compound & case & theory & remark & log10 of the ratio of the uptake rate on Pt(111) to that on Si$_3$N$_4$ at 150 °C & log10 of the ratio of the uptake rate on Pt(111) to that on Si$_3$N$_4$ at 250 °C \\
\hline
clean Pt(111) vs. a-Si$_3$N$_4$ bearing 4.3 NH$_2$/nm² and 4.3 NH/nm² & initial uptake of tris(acetylacetonato)ruthenium with no inhibitor, p$_{precursor}$ = 10 Pa & transition-state theory on optB88-vdW//r²SCAN+rVV10 (no better than guessing on published processes) & r2SCAN+rVV10 missed its lab check on sticking probabilities; first steps on ideal surfaces, not a film's selectivity; one patch of a glass that a learned potential made; the slab has a lower form; this approach missed its lab check on selectivity; uptake on Pt(111) may be too high & 10.5 & 10.0 \\